Simulation summary

ordered HfSi0.5Ge0.5 in Pmn21, no. 31
functional: WC
remark: doubtful: it includes the strain energy of another functional's geometry
energy of mixing from HfSi and HfGe in the Pnma structure: 17.23 meV/atom

RbK4AgO2Te in P4/mmm, no. 123
functional: AM05
energy of mixing from Rb5AgO2Te and K5AgO2Te in the P4/mmm structure: 0.454 meV/atom

TaRu2Ti in Fm-3m
functional: DFT (LDA)
volume: 15 Å³ per atom

Zr3NbZn2 in P4/mmm, no. 123
functional: DFT (r2SCAN)
resistivity times mean free path, ρλ (along c): 24.45 10⁻¹⁶ Ω m²

Na2YSbS4 in P2/m
functional: DFT (r2SCAN)
lowest optical phonon at the zone centre (negative if imaginary): -34.09 cm⁻¹
mean electronic relative permittivity: 6.451
long-wavelength refractive index (mean over directions): 2.540

tetragonal Cu2HgI4, -3% axial strain in the [001] direction
functional: MACE-MPA-0+D3(BJ) (machine-learned potential)
lowest optical phonon at the zone centre (negative if imaginary): 32.64 cm⁻¹

Ca2PdSn in P4/mmm, no. 123
functional: hybrid DFT (HSE06)
calculated band gap: 0.0 eV

K2Na4BiAs in Pmm2, no. 25
functional: hybrid DFT (HSE06)
calculated band gap: 0.3 eV

CdTa2O6 in C2/m, no. 12
functional: PET-OMAD-S (machine-learned potential)
volume: 13 Å³ per atom

Mo3Se2Te4 in P3m1
functional: r2SCAN+rVV10
remark: without LO-TO splitting
highest zone-center phonon frequency: 337 cm⁻¹

GeNb3C3Sn in Pmm2, +1% biaxial strain in the (001) plane
functional: rVV10
volume: 18 Å³ per atom

Zn2SnTe2Se2 in P2, at 4 GPa
functional: DFT (r2SCAN)
volume: 27 Å³ per atom